methylated amorphous SiO2 (a model of SiOCH), with 2.8 Si-CH3 and 1.4 OH per nm², TiCl4 adsorbed, 1.45 nm² cell, gas at 10 Pa by transition-state theory on optB88-vdW//r2SCAN+rVV10 (remark: not checked against measurements; one patch of a glass that a learned potential made; the slab may have a lower form) -> log₁₀ of the equilibrium fractional surface coverage of the undissociated molecule at 250 °C, reactions excluded -7.4